Calculated properties

rev-vdW-DF2 run on NbCdI4 [C2/m] finished: volume = 33.6 Å3/atom